First-principles data

When BiIrTe [R3] is calculated with r2SCAN, averaged at 300 K, the direction-averaged hole mass is 0.32 mₑ.
When ZrCuAl [Imma] is calculated with r2SCAN meta-GGA, the atomic volume is 16.2 Å³ per atom.
When Mg2Zn2Mo5N9 [P-6m2] is calculated with r2SCAN meta-GGA, the atomic volume is 9.8 Å³ per atom.
When LaAlSnS<sub>4</sub> [P2<sub>1</sub>] is calculated with HSE06 hybrid DFT, the calculated lowest direct bandgap is 3.33 eV and the calculated band gap including spin-orbit coupling is 2.99 eV.
When CaGeP<sub>2</sub>S<sub>6</sub> [P2<sub>1</sub>] is calculated with r2SCAN meta-GGA (remark: without LO-TO splitting), the top zone-centre optical mode is 648 cm-1.
When LuYBi<sub>2</sub> [R-3m] is calculated with DFT (PBEsol), the electrical resistivity at 300 K is 19.8 μΩ·cm.
When AlHf2SbTe2 [P-4m2] is calculated with r2SCAN+rVV10, the density is 9.36 g/cm^3, the cohesive energy is 4.88 eV/atom and the D(E<sub>F</sub>) is 0.167 per eV per atom.
When β-tin selenide is calculated with optB86b-vdW, the density is 6.18 g/cm^3 and the E<sub>compound</sub> − E<sub>competing</sub> phases is 8 meV atom⁻¹. Experiment gives SnSe (orthorhombic distorted rock salt, Pnma) a density of 6.18 g/cm³ (300 K).